Computed values

PET-OMAD-S (machine-learned potential) predicts that Nb2AsP (Pc) has a V/N of 16.4 A^3/atom.